- Li3Pt2BC [P-6m2]: r2SCAN+rVV10 magnetization M 0.00 Bohr magnetons per atom
- RhOCl [Pmmn]: r2SCAN+D4 volume 16.2 Å³/atom
- Ti3AuB4 [P-6m2]: r2SCAN (remark: the magnetic order is undecided) largest atomic magnetic moment 0.07 Bohr magnetons, Js 0.04 T, unsigned degree of spin polarisation at EF 3 %, E(lowest non-FM order) − E(FM) 0.0 meV per magnetic atom
- Cs2O (cesium oxide) [R-3m, no. 166]: r2SCAN electron band mass 0.46 m0